DFT results

Calculations on TiF$_{4}$* + SiH$_{3}$* -> TiF$_{3}$* + SiH$_{3}$F* on Si-terminated C54-TiSi$_{2}$ (111) with harmonic transition-state theory on r2SCAN+rVV10//rev-vdW-DF2 (remark: the same calculation in rev-vdW-DF2 missed its lab check on barriers; only an estimate, as no saddle converged) yield a log10 k$_{fwd}$ (s⁻¹ per site, unit coverages) at 200 °C of 7.2, a log10 k$_{fwd}$ (s⁻¹ per site, unit coverages) at 300 °C of 8.0, a log10 k$_{fwd}$ (s⁻¹ per site, unit coverages) at 400 °C of 8.7 and a log10(k$_{rev}$/s⁻¹) at 300 °C, per site at unit coverages of 5.9.

Calculations on the reaction SiH2OC(CH3)(CHC(CH3)(O))* → acac* + SiH2* on Co(0001) (acac: acetylacetonate) with harmonic transition-state theory on r2SCAN+rVV10//rev-vdW-DF2 (remark: the same calculation in rev-vdW-DF2 missed its lab check on barriers; the saddle has no imaginary mode on a rigid slab; the barrier may be far too high, as the path may not begin at the reactant's lowest pose) yield a log10 k$_{fwd}$ (s⁻¹) at 200 °C of 3.2, a log10 k$_{fwd}$ (s⁻¹) at 300 °C of 4.8, a log10 k$_{fwd}$ (s⁻¹) at 400 °C of 6.0 and a log10(k$_{rev}$/s⁻¹) at 300 °C, per site at unit coverages of 7.1.

With harmonic transition-state theory on RPBE//rev-vdW-DF2, we obtain for the reaction CCHCHCHC* → CHCHCHC* + C* on Rh(111) precovered with 4.0 N per nm² (1.01 nm² cell) a log10 k$_{fwd}$ (s⁻¹) at 200 °C of -8.1, a log10 k$_{fwd}$ (s⁻¹) at 300 °C of -4.5 and a log10 k$_{fwd}$ (s⁻¹) at 400 °C of -1.9.

With harmonic transition-state theory on RPBE//rev-vdW-DF2, we obtain for the reaction CH2CH(CH)O* + O* → CH2CH(C)O* + OH* on Mo(111) a log10 k$_{fwd}$ (s⁻¹ per site, unit coverages) at 200 °C of 3.5, a log10 k$_{fwd}$ (s⁻¹ per site, unit coverages) at 300 °C of 5.2, a log10 k$_{fwd}$ (s⁻¹ per site, unit coverages) at 400 °C of 6.4 and a log10(k$_{rev}$/s⁻¹) at 300 °C, per site at unit coverages of 3.1.

Calculations on dissociation of adsorbed Ru(CH$_{3}$C(CH)CHC(CH$_{2}$)CH$_{3}$) into Ru* and CH$_{3}$C(CH)CHC(CH$_{2}$)CH$_{3}$* on Ru(0001) with harmonic transition-state theory on optB88-vdW//rev-vdW-DF2 (remark: the same calculation in rev-vdW-DF2 missed its lab check on barriers) yield a log10 k$_{fwd}$ (s⁻¹) at 200 °C of 6.9, a log10 k$_{fwd}$ (s⁻¹) at 300 °C of 7.8, a log10 k$_{fwd}$ (s⁻¹) at 400 °C of 8.5 and a log10(k$_{rev}$/s⁻¹) at 300 °C, per site at unit coverages of 5.5.

With harmonic transition-state theory on r2SCAN+rVV10//rev-vdW-DF2, we obtain for the reaction Al(iPr-amd)(CH3)2* → Al(CH3)2* + iPr-amd* on Cu(111) (iPr-amd: N,N'-diisopropylacetamidinate) (remark: the same calculation in rev-vdW-DF2 missed its lab check on barriers) a log10 k$_{fwd}$ (s⁻¹) at 200 °C of 4.1, a log10 k$_{fwd}$ (s⁻¹) at 300 °C of 5.3, a log10 k$_{fwd}$ (s⁻¹) at 400 °C of 6.2, a log10(k$_{rev}$/s⁻¹) at 300 °C, per site at unit coverages of 9.2 and a log₁₀ of the surface reaction probability per collision from the gas phase at 300 °C of -2.7.

Calculations on IrH(PF$_{3}$)(a) → IrH(a) + PF$_{3}$(a), IrAl(110), Al/Ir termination with harmonic transition-state theory on RPBE//rev-vdW-DF2 (remark: only an estimate, as no saddle converged) yield a log10 k$_{fwd}$ (s⁻¹) at 200 °C of -1.4, a log10 k$_{fwd}$ (s⁻¹) at 300 °C of 1.0, a log10 k$_{fwd}$ (s⁻¹) at 400 °C of 2.7 and a log10(k$_{rev}$/s⁻¹) at 300 °C, per site at unit coverages of 4.4.

Calculations on the reaction Ni(CH2CHCH2)(Cp)* + H* → Ni(CH2CHCH2)* + CpH* on Ni/Si-terminated NiSi(010) (axes b < a < c) with harmonic transition-state theory on rev-vdW-DF2 (remark: this method missed its lab check on barriers; the path may rise further; only an estimate, as no saddle converged) yield a log10 k$_{fwd}$ (s⁻¹ per site, unit coverages) at 200 °C of 4.8, a log10 k$_{fwd}$ (s⁻¹ per site, unit coverages) at 300 °C of 6.1, a log10 k$_{fwd}$ (s⁻¹ per site, unit coverages) at 400 °C of 7.0 and a log10(k$_{rev}$/s⁻¹) at 300 °C, per site at unit coverages of -11.9.

With harmonic transition-state theory on r2SCAN+rVV10//rev-vdW-DF2, we obtain for Ta(N(CH$_{3}$)$_{2}$)5* dissociation to Ta(N(CH$_{3}$)$_{2}$)4* + N(CH$_{3}$)$_{2}$* on the Al termination of Al$_{3}$Ta(110) (remark: the same calculation in rev-vdW-DF2 missed its lab check on barriers) a log10 k$_{fwd}$ (s⁻¹) at 200 °C of 5.4, a log10 k$_{fwd}$ (s⁻¹) at 300 °C of 6.0, a log10 k$_{fwd}$ (s⁻¹) at 400 °C of 6.4, a log10(k$_{rev}$/s⁻¹) at 300 °C, per site at unit coverages of -8.0 and a log₁₀ of the surface reaction probability per collision from the gas phase at 300 °C of -5.2.

With harmonic transition-state theory on r2SCAN+rVV10//rev-vdW-DF2, we obtain for the decomposition of surface-bound CHOH to surface-bound HCO and hydrogen adatom on Ir(111) (remark: the same calculation in rev-vdW-DF2 missed its lab check on barriers) a log10 k$_{fwd}$ (s⁻¹) at 200 °C of 9.7, a log10 k$_{fwd}$ (s⁻¹) at 300 °C of 10.2, a log10 k$_{fwd}$ (s⁻¹) at 400 °C of 10.6 and a log10(k$_{rev}$/s⁻¹) at 300 °C, per site at unit coverages of 6.2.

With harmonic transition-state theory on r2SCAN+rVV10//rev-vdW-DF2, we obtain for the reaction Al(dmap)(CH3)* → Al(dmap)* + CH3* on Al/Ni-terminated NiAl(110) (dmap: 1-dimethylamino-2-propoxide) (remark: the same calculation in rev-vdW-DF2 missed its lab check on barriers) a log10 k$_{fwd}$ (s⁻¹) at 200 °C of 0.6, a log10 k$_{fwd}$ (s⁻¹) at 300 °C of 2.8, a log10 k$_{fwd}$ (s⁻¹) at 400 °C of 4.4 and a log10(k$_{rev}$/s⁻¹) at 300 °C, per site at unit coverages of 8.1.

With harmonic transition-state theory on RPBE//rev-vdW-DF2, we obtain for the reaction acac* → CH3CCHC(CH3)O* + O* on Al-terminated θ-CuAl2(001) (acac: acetylacetonate) (remark: the surface itself rearranges) a log10 k$_{fwd}$ (s⁻¹) at 200 °C of 12.9, a log10 k$_{fwd}$ (s⁻¹) at 300 °C of 13.0 and a log10 k$_{fwd}$ (s⁻¹) at 400 °C of 13.1.

With harmonic transition-state theory on rev-vdW-DF2, we obtain for the reaction Sc(CH3NC(CH3)NCH2)(Me-amd)2* → Sc(Me-amd)2* + CH3NC(CH3)NCH2* on Al/Sc-terminated Al3Sc(111) (Me-amd: N,N'-dimethylacetamidinate) (remark: this method missed its lab check on barriers; the barrier may be too low, as DFT didn't follow the whole path) a log10 k$_{fwd}$ (s⁻¹) at 200 °C of 6.8, a log10 k$_{fwd}$ (s⁻¹) at 300 °C of 7.8, a log10 k$_{fwd}$ (s⁻¹) at 400 °C of 8.5 and a log10(k$_{rev}$/s⁻¹) at 300 °C, per site at unit coverages of 4.2.

With harmonic transition-state theory on rev-vdW-DF2, we obtain for AlH$_{2}$(CH$_{3}$CH(CH$_{3}$)O)* decomposition to AlH$_{2}$* and CH$_{3}$CH(CH$_{3}$)O* on the aluminum-terminated (110) surface of Al$_{3}$Ti (remark: this method missed its lab check on barriers) a log10 k$_{fwd}$ (s⁻¹) at 200 °C of 8.1, a log10 k$_{fwd}$ (s⁻¹) at 300 °C of 8.9, a log10 k$_{fwd}$ (s⁻¹) at 400 °C of 9.4, a log10(k$_{rev}$/s⁻¹) at 300 °C, per site at unit coverages of 12.0 and a log₁₀ of the surface reaction probability per collision from the gas phase at 300 °C of 0.0.

With harmonic transition-state theory on RPBE//rev-vdW-DF2, we obtain for CHCHCHCC(ads) → CHCHCH(ads) + C2(ads) on CoSi$_{2}$(111) with Si termination a log10 k$_{fwd}$ (s⁻¹) at 200 °C of 0.3, a log10 k$_{fwd}$ (s⁻¹) at 300 °C of 2.5, a log10 k$_{fwd}$ (s⁻¹) at 400 °C of 4.1 and a log10(k$_{rev}$/s⁻¹) at 300 °C, per site at unit coverages of 6.8.

Calculations on the Langmuir–Hinshelwood reaction of Ta(NH)F$_{2}$* with H* yielding Ta(NH)F* and HF* on N-terminated epsilon-TaN(10$\bar{1}$1) with harmonic transition-state theory on optB88-vdW//rev-vdW-DF2 (remark: the same calculation in rev-vdW-DF2 missed its lab check on barriers; freeing the products takes more than this barrier; only an estimate, as no saddle converged; a reactant or product has no intact minimum) yield a log10 k$_{fwd}$ (s⁻¹ per site, unit coverages) at 200 °C of -18.6, a log10 k$_{fwd}$ (s⁻¹ per site, unit coverages) at 300 °C of -12.9 and a log10 k$_{fwd}$ (s⁻¹ per site, unit coverages) at 400 °C of -8.8.

With harmonic transition-state theory on r2SCAN+rVV10//rev-vdW-DF2, we obtain for the reaction Ti(CH3CH(CH3)O)4* + H* → Ti(CH3CH(CH3)O)3* + CH3CH(CH3)OH* on N/Ti-terminated TiN(100) (remark: the same calculation in rev-vdW-DF2 missed its lab check on barriers; the saddle is only one stage's, and another may be higher; DFT didn't follow the whole path) a log10 k$_{fwd}$ (s⁻¹ per site, unit coverages) at 200 °C of -8.8, a log10 k$_{fwd}$ (s⁻¹ per site, unit coverages) at 300 °C of -4.8, a log10 k$_{fwd}$ (s⁻¹ per site, unit coverages) at 400 °C of -2.0 and a log10(k$_{rev}$/s⁻¹) at 300 °C, per site at unit coverages of 10.5.

Calculations on the reaction HCN* → CN* + H* on Si-terminated NiSi2(111) with harmonic transition-state theory on RPBE//rev-vdW-DF2 yield a log10 k$_{fwd}$ (s⁻¹) at 200 °C of 6.8, a log10 k$_{fwd}$ (s⁻¹) at 300 °C of 8.0, a log10 k$_{fwd}$ (s⁻¹) at 400 °C of 8.9, a log10(k$_{rev}$/s⁻¹) at 300 °C, per site at unit coverages of 3.5 and a log₁₀ of the surface reaction probability per collision from the gas phase at 300 °C of -6.2.

Calculations on the decomposition of surface-bound NH$_{2}$N to surface-bound NHN and hydrogen adatom on W(110) with harmonic transition-state theory on rev-vdW-DF2 (remark: this method missed its lab check on barriers) yield a log10 k$_{fwd}$ (s⁻¹) at 200 °C of 3.2, a log10 k$_{fwd}$ (s⁻¹) at 300 °C of 5.0, a log10 k$_{fwd}$ (s⁻¹) at 400 °C of 6.3 and a log10(k$_{rev}$/s⁻¹) at 300 °C, per site at unit coverages of -2.1.

Calculations on the dissociation of adsorbed Hf(NH$_{2}$)Cl$_{4}$ into adsorbed Hf(NH$_{2}$)Cl$_{3}$ and Cl on the Hf/N-terminated HfN(100) surface with harmonic transition-state theory on r2SCAN+rVV10//rev-vdW-DF2 (remark: the same calculation in rev-vdW-DF2 missed its lab check on barriers; the program warned about an electronic state) yield a log10 k$_{fwd}$ (s⁻¹) at 200 °C of 4.9, a log10 k$_{fwd}$ (s⁻¹) at 300 °C of 6.3, a log10 k$_{fwd}$ (s⁻¹) at 400 °C of 7.2 and a log10(k$_{rev}$/s⁻¹) at 300 °C, per site at unit coverages of 2.1.

With harmonic transition-state theory on rev-vdW-DF2, we obtain for the reaction Al(Me-amd)* → Al* + Me-amd* on Al-terminated RuAl(100) (Me-amd: N,N'-dimethylacetamidinate) (remark: this method missed its lab check on barriers) a log10 k$_{fwd}$ (s⁻¹) at 200 °C of 11.3, a log10 k$_{fwd}$ (s⁻¹) at 300 °C of 11.8, a log10 k$_{fwd}$ (s⁻¹) at 400 °C of 12.1 and a log10(k$_{rev}$/s⁻¹) at 300 °C, per site at unit coverages of 9.5.